HISS predicts that C2 Cs1 K1 in Pnma has a theoretical band gap of 5.35 eV.